DFT results

[r²SCAN] InGaZnO4 in a low-density amorphous state at 5.24 g/cm³, Zn atom (bonded to 4 O; to 5 O without the defect; 2.42 Å from the defect) at an O vacancy holding two H (charge 0; as two H on metals; the missing O was bonded to 2 In and 2 Zn; nearest metals Zn at 2.1 Å, In at 2.2 Å, Zn at 2.6 Å, In at 3.2 Å and Ga at 3.4 Å) (remark: not checked against measurements; a learned potential made the glass; includes a lasting rearrangement of the glass; with the core hole its sign may differ): Zn 1s XPS binding energy shift (initial-state approximation) referenced to the mean of all Zn sites in the defect-free film = 0.33 eV, initial-state Zn 1s core-level shift (CLS) from the same atom's binding energy in the pristine structure = 0.29 eV